Computed values

compound; space group; method; result
Tl2PaTe3; C2/m; r²SCAN+rVV10; "electrons per atom (filled shells, Tl 6s) 1.9; band centre from the valence band top (filled shells, Tl 6s) -5.04 eV; electrons per atom (filled shells, Tl 6p) 1.1; electrons per atom (filled shells, Pa 6d) 2.5; electrons per atom (filled shells, Pa 5f) 1.8; band centre from the valence band top (filled shells, Pa 5f) -0.63 eV"
triclinic Ni2RuSe4; P-1, #2; r2SCAN meta-GGA; "permittivity at 633 nm (ε1) 0.73; permittivity at 633 nm (ε2) 20"
trigonal LaCeSiCl2; P3m1, #156; r²SCAN+rVV10; volume 28.9 Å³ per atom
Sc3ZnN; Pm-3m; r2SCAN meta-GGA; "nearest neighbours (Sc–N) 2.19 Å; nearest neighbours (Sc–Zn) 3.10 Å"